Calculated properties

MACE-MPA-0+D3(BJ) (machine-learned potential) predicts that a sheet of ScVAs2Br2 (space group Pm) (1 layer) has a formation energy of -0.71 eV/atom.

WC gives ScInAl$_6$N$_8$ (space group Cm, no. 8) (remark: doubtful: it includes the strain energy of another functional's geometry) a formation energy of -1.44 eV/atom.